Calculations on cubic Laves phase ZrCo2 ((001) biaxial strain, ε = +1.5%) with r2SCAN (remark: without LO-TO splitting) yield a highest zone-center phonon of 293 cm-1. With PBEsol, we obtain for ordered Ba1.5Sr0.5VO4 in #38 a formation energy of -2.8 eV/atom. With r2SCAN, we obtain for Al6Si5 in R-3c (at 20 GPa) a hole mass (harmonic mean over directions) of 0.348 m_e. With PBEsol, we obtain for NpSi2 in #15 ((010) biaxial strain, ε = +1%) a volume of 18 Å³/atom. With r2SCAN, we obtain for ordered Cd0.25Hg0.25Zn0.5S in #121 a formation energy of -0.7 eV/atom. With PBEsol, we obtain for Pb4SnS2Se3 in #166 ((0001) in-plane biaxial strain of +2%, no out-of-plane cell relaxation) an energy relative to the unstrained cell of 7.821 meV/atom and a mean in-plane stress, positive in tension of 2.291 GPa. Calculations on Pt4GeSe5 in R-3m with r2SCAN (remark: doubtful) yield a density of states within about 0.2 eV of the Fermi level of 0.432 states/eV per atom. Calculations on Ba3Bi2As4 in #15 (constrained to the Ba3Bi2P4 lattice) with HSE06 (remark: doubtful: the k-points may have missed a band edge, or a crossing of bands) yield a theoretical band gap of 0.3 eV. With HSE06, we obtain for CsRbMnF5 in #47 a density of 3.655 g/cm³, a mean distance to the nearest neighbour of 2.203 Å, a lattice constant a of 4.229 Å, a lattice constant b of 6.088 Å, a lattice constant c of 6.499 Å and a mean distance from the Cs site to its 10 nearest neighbours of 3.175 Å. Calculations on Fe6InSb in #123 ((001) biaxial strain, ε = +2.4%) with HSE06 yield a theoretical band gap of 0.0 eV. Calculations on Ag4Ni5 in #139 with MACE-MPA-0 (machine-learned potential) yield a volume of 14 Å³/atom. With HSE06, we obtain for Co6In5Al in Cmmm (remark: doubtful: it includes the strain energy of another functional's geometry) a formation energy of 0.0 eV/atom. Calculations on Cs2ScBr5 in #123 with HSE06 yield an elastic constant C33 of 39.15 GPa, an elastic constant C44 of 3.70 GPa, a Poisson's ratio (Hill average) of 0.271, a longitudinal speed of sound in a polycrystal of 2.130 km/s, a transverse speed of sound in a polycrystal of 1.194 km/s and an elastic Debye temperature of 113.7 K. With PBEsol, we obtain for Hf2MoCoIr2Si3 in #38 a volume of 14 Å³/atom. Calculations on Au5Zn in P-62m (-0.5% uniaxial strain along [0001]) with r2SCAN yield a density of states within about 0.2 eV of the Fermi level of 0.263 states/eV per atom, an energy relative to the unstrained cell of 0.166 meV/atom and a uniaxial stress, positive in tension of -0.283 GPa. With HSE06, we obtain for Nb3Co2Cu in P4/mmm a formation energy of 0.2 eV/atom. With r2SCAN, we obtain for KBiHf2O6 in #38 an electron effective mass of 1.14 m_e. With GW (G₀W₀@PBEsol), we obtain for Ba2Si3O8 in P21 (+0.75% biaxial strain in the (001) plane) a theoretical smallest direct gap of 6.705 eV. Calculations on ScNi4As2 in P42/mnm with r2SCAN yield a density of 7.726 g/cm³, a mean distance to the nearest neighbour of 2.406 Å, a lattice constant a of 7.050 Å, a lattice constant c of 3.715 Å and a mean distance from the Ni site to its 9 nearest neighbours of 2.490 Å. With PET-OMAD-S (machine-learned potential), we obtain for BaAg2GeS4 in #23 a bulk modulus of 44 GPa. With r²SCAN+D3(BJ), we obtain for TaMo3Se6Te2 in #8 (uniaxially strained by +2% along [100], zero transverse strain) a mean distance to the nearest neighbour of 2.573 Å, a shortest distance from Mo to its first shell of neighbours of 2.532 Å and a longest distance from Mo to its first shell of neighbours of 2.731 Å. With SevenNet-l3i5 (machine-learned potential), we obtain for TiRuNi3Al3 in Amm2 a formation energy of -0.7 eV/atom. Calculations on Cs2PdF3I in Amm2 with HSE06 yield a theoretical band gap of 2.6 eV. With r2SCAN, we obtain for EuSe2 in #129 a density of states within about 0.2 eV of the Fermi level of 1.281 states/eV per atom, a spin polarisation near the Fermi level of 88.24 % and a largest spin moment on one atom of 6.272 μB. With r²SCAN+D3(BJ), we obtain for CaSn2Cu3O6 in #99 a density of 5.333 g/cm³, a mean distance to the nearest neighbour of 2.051 Å, a lattice constant a of 3.879 Å, a lattice constant c of 11.68 Å and a mean distance from the Cu site to its 4 nearest neighbours of 1.961 Å. Calculations on CSe2 in #64 with r²SCAN+D3(BJ) yield an electron effective mass of 1.13 m_e. Calculations on Cu2ZnO4 in I41/a with PBEsol yield a volume of 10 Å³/atom. Calculations on ordered NbS0.5Se0.5Te in #156 ((0001) biaxial strain, ε = +1%) with r²SCAN+rVV10 yield a density of states within about 0.4 eV of the Fermi level of 0.727 states/eV per atom, an energy relative to the unstrained cell of 2.704 meV/atom and a mean in-plane stress, positive in tension of 1.657 GPa. Calculations on ScCr5N6 in #12 (4 GPa) with PBEsol+DMFT yield a largest lasting moment of a d shell in the paramagnet of 2.782 μB and a largest instantaneous moment of a d shell of 3.007 μB. Calculations on Cu2CdSiTe4 in #39 with PBEsol+D3(BJ) yield an energy relative to the I-42m order of 21.46 meV/atom. Calculations on NaCrSe2 in #164 (3 GPa) with PBEsol yield a lattice constant a of 3.653 Å, a lattice constant c of 6.669 Å, a density of 5.018 g/cm³, a mean distance to the nearest neighbour of 2.602 Å, a shortest distance from Na to its first shell of neighbours of 2.897 Å and a longest distance from Na to its first shell of neighbours of 2.897 Å. Calculations on Ti2CoAu in #123 with optB88-vdW yield a formation energy of -0.4 eV/atom.